With r2SCAN meta-GGA, we obtain for the (111) surface of Ti6AlSnO in Pmn21 a surface formation energy of 1.94 J/m^2.